DFT-r2SCAN run on Ti2NbWC4 in P63/mmc finished: relative spread of the superconducting gap Δk across the Fermi surface in r2SCAN = 41 %, coherence length ξ of the defect-free superconductor calculated with the r2SCAN functional = 71 nm, London magnetic penetration depth of the defect-free crystal from r2SCAN = 84 nm, λep⟨(ħω)²⟩ with the r²SCAN functional = 1194 meV², logarithmic average phonon frequency ω_log in r2SCAN = 33.3 meV, Jd (clean limit) = 20 MA/cm²